First-principles data

Ba2SrWO6 in R-3, neutral tungsten-on-barium antisite defect, 30-atom cell
functional: DFT (PBEsol)
theoretical largest energy gap near the Fermi level: 1.488 eV
theoretical E_LUMO − E_HOMO: 0.081 eV